ZrCl4 (P21212), scheme: MBD-FI, parts: layers by HSE06+MBD-FI (on r2SCAN+rVV10's structures) → exfoliation energy at the HSE06+MBD-FI level 9.4 meV Å⁻²
Cs₂CaZrO₄ (P2/c) by r2SCAN+rVV10 → net spin moment 0.00 μB/atom
Tl₄RhNb₃O₁₄ (R3̄m) by r²SCAN → modulus of rigidity 73 GPa, elastic modulus 189 GPa
Ba2HfSnO6 (Fm-3m) by HSE06 → volume 14.2 Å³ per atom
Ti₅TaC₆ (C2/m) by r²SCAN → crystallographic density D_x 6.61 g cm⁻³, energy above the convex hull of competing phases -3 meV/atom, cohesive energy E_c 7.40 eV per atom, Fermi-level density of states 0.18 per eV per atom
TiTa4Re4Os (R-3m), (11-20) surface by r²SCAN → surface formation energy 3.37 J m-2
La4PdGa12 (Im-3m), (411) surface by r²SCAN → surface formation energy 0.99 J m-2
Al4Si3P8 (P3m1) by a fit to the RPA's screening (on r2SCAN's bands) → range-separation parameter 1.23 Å⁻¹